compound  space group  functional  remark  energy of mixing from Sc6TaO12 and Lu6TaO12 in the R-3 structure [meV/atom]
Lu5ScTaO12 (lutetium scandium tantalum oxide)  P1  HSE06 hybrid DFT  doubtful: the cells may differ in a second way, such as a distortion that only some of them made, so their differences needn't come from the stated change  1.971